1. full-Heusler Co2FeAl, zinc-on-cobalt substitution (Zn_Co), substitution level 1/16: HISS density of states within about 0.4 eV of the Fermi energy 0.257 states/eV per atom, near-E_F spin polarization -3.24 %, largest on-site spin moment 3.309 μ_B